Computed values

Task: estimate the a dielectric-dependent hybrid+SOC result for β-Al0.5Ga1.5O3/β-Al1.25In0.5Ga0.25O3 on β-Al1.25In0.5Ga0.25O3(010).
Answer: CBO (β-Al$_{1.25}$In$_{0.5}$Ga$_{0.25}$O$_{3}$ relative to β-Al$_{0.5}$Ga$_{1.5}$O$_{3}$) -0.0407 eV, calculated bandgap of β-Al$_{0.5}$Ga$_{1.5}$O$_{3}$ 5.40 eV and calculated bandgap of β-Al$_{1.25}$In$_{0.5}$Ga$_{0.25}$O$_{3}$ 5.59 eV

Task: estimate the r2SCAN+rVV10 result for P-3m1 PdTe2(0001) on P3121 BaZnO2(10-10).
Answer: minimum distance across the interface d$_{min}$ 2.05 Å and interfacial dipole energy 1.95 eV

Task: estimate the r2SCAN+rVV10 result for I4/mcm Ta2Si(101) on P4/nmm BiOI(001).
Answer: minimum distance across the interface d$_{min}$ 2.84 Å and interfacial dipole energy -0.167 eV

Q: What does r2SCAN+rVV10 give for Bi$_{2}$Te$_{2}$S(0001) [R$\bar{3}$m]/InN(0001)A [P6$_{3}$mc]?
A: The work per unit area to separate the interface into two free surfaces is 0.832 J/m^2, the minimum distance across the interface d$_{min}$ is 2.05 Å and the interfacial dipole energy is 0.293 eV.